We ran r²SCAN on the strontium mercury iridium oxide Sr2HgIrO6 [No. 148] and found that its electron effective mass m* is 1.10 m_0.

We ran r2SCAN+U+rVV10 on the tin tungsten fluoride Sn2WF8 [No. 12] and found that its electron effective mass m* is 20.00 m_0.

When the strontium copper manganese oxide Sr3CuMnO6 [No. 15] is calculated with r2SCAN+U, the electron effective mass m* is 11.00 m_0.

When CsRb2Mg2Cl7 [I4/mmm] is calculated with r2SCAN+rVV10, the electron effective mass m* is 0.45 m_0.

We ran r²SCAN on stannite-type CuGaSe4Zn2 and found that its electron effective mass m* is 0.12 m_0.

When Sr2ErPaBi4 intermetallic [No. 10] is calculated with r2SCAN+rVV10, the electron effective mass m* is 3.00 m_0.

We ran r²SCAN on Cs4Pd(PO4)2 [P-1] and found that its electron effective mass m* is 33.00 m_0.

When CePuO4 [R-3m] is calculated with r²SCAN, the electron effective mass m* is 4.80 m_0.